Calculated properties

Y2LuSc3Pd6 in Immm / DFT-PBEsol / formation energy per atom -0.86 eV atom⁻¹
Sb2SSeI2 in Pm / HSE06+D3(BJ) (remark: doubtful: it includes the strain energy of another functional's geometry) / formation energy per atom -0.45 eV atom⁻¹
CrRh3 in P6_3/mmc / DFT-PBEsol / formation energy per atom -0.13 eV atom⁻¹
ordered Zr1.5Ti1.5Sn in Pm / PET-OMAD-S (machine-learned potential) / formation energy per atom -0.34 eV atom⁻¹
VTi3C3N in R3m / DFT-HSE06 (remark: doubtful: it includes the strain energy of another functional's geometry) / formation energy per atom -1.15 eV atom⁻¹
La4CoTe2 in I4/mmm / r2SCAN+rVV10 (remark: doubtful: it includes the strain energy of another functional's geometry) / formation energy per atom -1.00 eV atom⁻¹
Al8P5Bi2As in Pm / vdW-DF2 (remark: doubtful: it includes the strain energy of another functional's geometry) / formation energy per atom -0.54 eV atom⁻¹
Y6Al2O in Fm-3m / MACE-MPA-0 (machine-learned potential) / formation energy per atom -0.83 eV atom⁻¹
RhPtAg in P4/nmm / DFT-HSE06 / formation energy per atom -0.03 eV atom⁻¹
SrLaPd2As2 in Imm2 / vdW-DF (remark: doubtful: it includes the strain energy of another functional's geometry) / formation energy per atom -1.11 eV atom⁻¹
V3Ag2 in I4/mmm / MACE-MPA-0 (machine-learned potential) (remark: doubtful: it relaxed to a cell whose proportions differ from the given one's by over 8%) / formation energy per atom 0.16 eV atom⁻¹
Co2Ni3Cu2 in Cm / BLYP (remark: doubtful: it includes the strain energy of another functional's geometry) / formation energy per atom 0.11 eV atom⁻¹